Formula; Space group; Functional; Net magnetic moment [μB/atom]
Nb-Ga compound Nb3Ga2; P4/mbm; r2SCAN+rVV10; 0.00
ordered Hg0.8Cd0.2Te; P3m1; r2SCAN+rVV10; 0.00
lanthanum iridium oxide La2IrO6; P21/c; GGA-PBEsol; 0.00
Ba2Zn2B6O13; P-1; r2SCAN+rVV10; 0.00
iridium tungsten selenide IrW7Se16; Amm2; r2SCAN+rVV10; 0.00
Hf-Ti-Ir compound HfTiIr; Imma; r²SCAN; 0.00
rhombohedral lanthanum gallate; R-3c; r²SCAN; 0.00
ordered MgSn0.9375Si0.0625O3; R3; r2SCANh; 0.00